Simulation summary

[r²SCAN] Fr2Tl2I3Br (space group Pm): conduction-band effective mass = 0.44 mₑ
[GGA-PBEsol] S1 Se1 Sr6 Te4 (space group C2/m, no. 12) (remark: doubtful): conduction-band effective mass = 0.37 mₑ
[r2SCAN+D3(BJ)] ordered Cd0.25Hg0.75O (space group Pm, no. 6): conduction-band effective mass = 1.64 mₑ
[M06-SX] Mg4 S2 Se1 Te1 (space group I-42m, no. 121): conduction-band effective mass = 0.27 mₑ